First-principles data

We ran r2SCAN on ZnTeO4 in F-43m, #216 and found that its mean atomic volume is 26.0 Å3/atom.

When Y3TcO7 in Amm2 is calculated with r2SCAN, the mean atomic volume is 12.9 Å3/atom.